DFT results

| formula | symmetry | theory | result |
|---|---|---|---|
| Cs₃Ce₃ThTe₈ | R3̄m | r2SCAN+rVV10 | local magnetic moment on Ce 1.04 Bohr magnetons |
| Ti₄MnPt₅ | Pmmm | DFT (r2SCAN) | local magnetic moment on Mn 3.97 Bohr magnetons |
| K2Ag2NiCl6 | C2/m | r2SCAN+U+rVV10 | local magnetic moment on Ni 1.70 Bohr magnetons |
| Heusler TiMnCo₂ | - | DFT (r2SCAN) | local magnetic moment on Ti -0.63 Bohr magnetons; local magnetic moment on Mn 3.35 Bohr magnetons; local magnetic moment on Co 1.42 Bohr magnetons |
| Li3MnV2Se6 | C2/m | DFT (r2SCAN) | local magnetic moment on Mn 4.01 Bohr magnetons; local magnetic moment on V 1.88 Bohr magnetons |
| CoRh₃Zn₂ | P4/mmm | DFT (r2SCAN) | local magnetic moment on Co 2.47 Bohr magnetons |
| NaTlPuCl6 | P-31c | r2SCAN+U | local magnetic moment on Pu 3.87 Bohr magnetons |
| BaCaTiF7 | P21/c | r2SCAN+U | local magnetic moment on Ti 0.70 Bohr magnetons |
| ScInCrF₆ | C2 | r2SCAN+U | local magnetic moment on Cr 3.12 Bohr magnetons |
| C₆H₁₈O₆OsP₃S₆ | C2/c | r2SCAN+rVV10 | local magnetic moment on Os 0.59 Bohr magnetons |
| Fe₃Ir | Fm3̄m | DFT (r2SCAN) | local magnetic moment on Ir 0.90 Bohr magnetons |
| Ni₃PdN | Cmmm | DFT (r2SCAN) | local magnetic moment on Pd 0.19 Bohr magnetons; local magnetic moment on N 0.03 Bohr magnetons |
| Na5CuF8 | Cmmm | DFT (r2SCAN) | local magnetic moment on Cu 1.21 Bohr magnetons |
| Cs3UI2Cl6 | C2/m | r2SCAN+U | local magnetic moment on U 1.15 Bohr magnetons |
| Mg14FeBi | P-6m2 | DFT (r2SCAN) | local magnetic moment on Fe 3.16 Bohr magnetons |
| NiPdPtGa | Pmmm | DFT (r2SCAN) | local magnetic moment on Ni 0.71 Bohr magnetons; local magnetic moment on Pd 0.14 Bohr magnetons; local magnetic moment on Pt 0.14 Bohr magnetons |